Computed values

| Formula | Symmetry | System | Theory | Remark | Result |
|---|---|---|---|---|---|
| CoNi3Pt2 (010) surface | Cm | 6.6 Å film | PBEsol | - | electronic DOS in a window of about ±0.2 eV centered on the Fermi energy 1.452 states/eV per atom; largest on-site spin moment 2.045 Bohr magnetons |
| AgMnSe2 (11-20) surface | P-3m1 | 5.6 Å film | r²SCAN | - | electronic DOS in a window of about ±0.2 eV centered on the Fermi energy 0.409 states/eV per atom; spin polarization ratio near the Fermi energy 99.94 %; largest on-site spin moment 4.227 Bohr magnetons |
| ZrGe | Cmcm | (010) surface, 20.1 Å film | r²SCAN+SOC | - | electronic DOS in a window of about ±0.2 eV centered on the Fermi energy 0.498 states/eV per atom |
| SnTi2V | - | (110)-oriented film, about 12 Å thick (on the ordered crystal's own axes), with Pb for the outermost Sn | PBEsol | - | electronic DOS in a window of about ±0.2 eV centered on the Fermi energy 1.161 states/eV per atom; spin polarization ratio near the Fermi energy -13.73 %; largest on-site spin moment 0.763 Bohr magnetons |
| Mn3Nb2Ti | P4/mmm | - | AM05 | - | electronic DOS in a window of about ±0.2 eV centered on the Fermi energy 0.735 states/eV per atom; largest on-site spin moment 0.003 Bohr magnetons |
| Bi2In3Sr2 (100) surface | C2/m | 16.8 Å film | LDA | - | electronic DOS in a window of about ±0.2 eV centered on the Fermi energy 0.426 states/eV per atom |
| Fe5Si4W | - | (110)-oriented film, about 8 Å thick (on the ordered crystal's own axes), with Os for the outermost Fe | r²SCAN | - | electronic DOS in a window of about ±0.2 eV centered on the Fermi energy 0.512 states/eV per atom |
| Al2CuLaNi | P4/nmm | - | optB86b-vdW | - | electronic DOS in a window of about ±0.2 eV centered on the Fermi energy 0.869 states/eV per atom |
| CuGaMn (10-10) surface | P6_3/mmc | 10.6 Å film | PBEsol | - | electronic DOS in a window of about ±0.2 eV centered on the Fermi energy 0.679 states/eV per atom; spin polarization ratio near the Fermi energy -39.23 %; largest on-site spin moment 3.205 Bohr magnetons |
| SiTi8 | I4/mmm | - | WC | - | electronic DOS in a window of about ±0.2 eV centered on the Fermi energy 1.239 states/eV per atom |
| Ca2Mg5Y | I4/mmm | (100) surface, 5.3 Å film | r²SCAN | - | electronic DOS in a window of about ±0.2 eV centered on the Fermi energy 0.911 states/eV per atom |
| Sb2SiZr6 (10-10) surface | P-62m | 6.5 Å film | r²SCAN | - | electronic DOS in a window of about ±0.2 eV centered on the Fermi energy 0.955 states/eV per atom |
| FeIrRuSi | F-43m | - | vdW-DF-cx | - | electronic DOS in a window of about ±0.2 eV centered on the Fermi energy 0.703 states/eV per atom; mean Fermi speed 2.611 10⁵ m/s; spin polarization ratio near the Fermi energy -57.35 %; largest on-site spin moment 3.042 Bohr magnetons |
| Cu5Ta (101) surface | P4/mmm | 10.5 Å film | r²SCAN+SOC | - | electronic DOS in a window of about ±0.2 eV centered on the Fermi energy 0.443 states/eV per atom |
| Ag2RuSc3 (110) surface | P4/mmm | 4.6 Å film | HSE06 | doubtful | electronic DOS in a window of about ±0.2 eV centered on the Fermi energy 0.563 states/eV per atom |
| Ga3NPSb | Cm | - | HISS | - | electronic DOS in a window of about ±0.2 eV centered on the Fermi energy 0.033 states/eV per atom |
| AuBiCa | F-43m | - | vdW-DF-cx | - | electronic DOS in a window of about ±0.2 eV centered on the Fermi energy 0.133 states/eV per atom |
| InMg2Y3 (11-20) surface | P-3m1 | 10.6 Å film | r²SCAN+SOC | - | electronic DOS in a window of about ±0.2 eV centered on the Fermi energy 1.077 states/eV per atom |
| InSSc2 (11-20) surface | R3m | 8.8 Å film | r²SCAN | - | electronic DOS in a window of about ±0.2 eV centered on the Fermi energy 0.695 states/eV per atom |
| Al4Fe3 (100) surface | I4/mmm | 5.9 Å film | r²SCAN | - | electronic DOS in a window of about ±0.2 eV centered on the Fermi energy 0.597 states/eV per atom; spin polarization ratio near the Fermi energy -25.98 %; largest on-site spin moment 2.814 Bohr magnetons |
| FeGaMn (110) surface | I4mm | 7.3 Å film | HSE06 | - | electronic DOS in a window of about ±0.2 eV centered on the Fermi energy 0.269 states/eV per atom; spin polarization ratio near the Fermi energy 11.99 %; largest on-site spin moment 3.896 Bohr magnetons |
| MnP-type PW (010) surface | Pnma | 6.5 Å film | rMS-RPBEl | - | electronic DOS in a window of about ±0.2 eV centered on the Fermi energy 0.576 states/eV per atom |
| Ag2Ga2MgSr (10-10) surface | P-3m1 | 11.6 Å film | r²SCAN | - | electronic DOS in a window of about ±0.2 eV centered on the Fermi energy 0.505 states/eV per atom |
| SrCaNi3 | P3m1 | - | WC | - | electronic DOS in a window of about ±0.2 eV centered on the Fermi energy 0.893 states/eV per atom |
| BaGePd2 (11-20) surface | R-3m | 8.7 Å film | r²SCAN | - | electronic DOS in a window of about ±0.2 eV centered on the Fermi energy 0.815 states/eV per atom |
| Hf3Ti2N5 | I4/mmm | (001) surface, 11.0 Å film | HSE06 | - | electronic DOS in a window of about ±0.2 eV centered on the Fermi energy 0.339 states/eV per atom |
| β-CNb2 (10-10) surface | - | 15.6 Å film | r²SCAN | - | electronic DOS in a window of about ±0.2 eV centered on the Fermi energy 0.485 states/eV per atom |
| Al4CuRu (101) surface | P4/mmm | 13.4 Å film | PBEsol | doubtful: the k-mesh, or the interpolation on it, may be too coarse | electronic DOS in a window of about ±0.2 eV centered on the Fermi energy 0.491 states/eV per atom |
| Co2Ni8Zn (100) surface | C2/m | 12.2 Å film | PBEsol | - | electronic DOS in a window of about ±0.2 eV centered on the Fermi energy 1.274 states/eV per atom; spin polarization ratio near the Fermi energy -70.39 %; largest on-site spin moment 1.985 Bohr magnetons |
| MoTa2 (100) surface | C2/m | 8.0 Å film | PBEsol | - | electronic DOS in a window of about ±0.2 eV centered on the Fermi energy 1.121 states/eV per atom |
| Ta2Si | I4/mcm | (100) surface, 9.2 Å film | r²SCAN | - | electronic DOS in a window of about ±0.2 eV centered on the Fermi energy 0.783 states/eV per atom |
| Co8In | I4/mmm | - | HSE06 | - | electronic DOS in a window of about ±0.2 eV centered on the Fermi energy 0.451 states/eV per atom; spin polarization ratio near the Fermi energy -50.68 %; largest on-site spin moment 1.899 Bohr magnetons |